Simulation summary

formula	symmetry	case	functional	remark	result
scandium aluminum nitride Sc<sub>3</sub>AlN	Pm-3m	-	DFT-LDA	-	Poisson's ratio ν<sub>H</sub> in the Hill approximation 0.190; aggregate compressional wave velocity V<sub>P</sub> 8.372 km s⁻¹; shear sound speed (polycrystalline) 5.182 km s⁻¹; Debye temperature from elastic wave velocities 670.8 K
B<sub>2</sub>NP	Amm2	at a pressure of 1 GPa	PET-OMat-S+D3(BJ) (machine-learned potential)	-	cell volume per atom 11.8 Å³/atom
cobalt tin silicide Co<sub>3</sub>Sn<sub>3</sub>Si	Cm	+1% equibiaxial strain in (001)	r2SCAN meta-GGA	-	D(E) averaged from about 0.2 eV below to about 0.2 eV above E<sub>F</sub> 0.551 states/eV per atom; energy difference ΔE with respect to the unstrained lattice 1.836 meV per atom; average in-plane stress (σ<sub>xx</sub> + σ<sub>yy</sub>)/2 (tensile > 0) 1.697 GPa
CuPt-ordered AlInP<sub>2</sub>	-	-4.5% equibiaxial strain in (0001)	GFN1-xTB (tight binding)	-	energy difference ΔE with respect to the unstrained lattice 43.18 meV per atom; average in-plane stress (σ<sub>xx</sub> + σ<sub>yy</sub>)/2 (tensile > 0) -6.849 GPa
HfZr2SiO8	P-4m2	-	GGA-PBE	-	hole conductivity effective mass (directional harmonic mean) 1.517 m_0
Ge2Si5C5	P3m1	-	MACE-MPA-0 (machine-learned potential)	doubtful: it includes the strain energy of another functional's geometry	formation energy from the elements 0.83 eV/atom
tungsten molybdenum telluride WMo<sub>3</sub>Te<sub>8</sub>	P-6m2	[1-100] axis strained by +3%, remaining dimensions unchanged	HSE06@PBE	-	calculated minimum vertical band gap 1.254 eV
cesium cadmium lead bromide Cs<sub>4</sub>CdPb<sub>3</sub>Br<sub>12</sub>	Im-3m	-	GGA-PBEsol	-	calculated minimum vertical band gap 2.261 eV
calcium palladium cobalt antimonide CaPdCoSb<sub>2</sub>	P-4m2	-	GGA-PBE	-	total magnetic moment per atom 0.00 μ_B/atom
magnesium zinc oxide MgZnO<sub>2</sub>	P4/mmm	+3% equibiaxial strain in (001)	rigid-ion Morse (force field)	without LO-TO splitting	maximum zone-center phonon frequency (no LO-TO splitting) 663 cm^-1
sodium gadolinium iron oxide NaGd<sub>4</sub>FeO<sub>8</sub>	Cmmm	-	PBE+U	-	total magnetic moment per atom 0.00 μ_B/atom
magnesium zinc oxide Mg<sub>3</sub>Zn<sub>5</sub>O<sub>8</sub>	Pm	[001] axis strained uniaxially by +2%	DFT-LDA	-	conduction-band effective mass 0.24 m_0
As<sub>2</sub>Ga<sub>7</sub>P<sub>4</sub>Sb	Cm	-	GGA-PBEsol	doubtful	hole conductivity effective mass (directional harmonic mean) 0.148 m_0
As<sub>3</sub>B<sub>2</sub>In	P-6m2	-	optB86b-vdW	-	D(E) averaged from about 0.4 eV below to about 0.4 eV above E<sub>F</sub> 0.298 states/eV per atom
intermetallic NiPtAg<sub>6</sub>Cu<sub>8</sub>	Pm	+1.2% equibiaxial strain in (010)	GGA-PBEsol	-	first-shell Pt bond distance (max.) 2.820 Å; lattice strain perpendicular to the (010) planes -0.968 %
intermetallic NiAgCuAl	F-43m	-	PET-OMat-S (machine-learned potential)	-	cell volume per atom 13.6 Å³/atom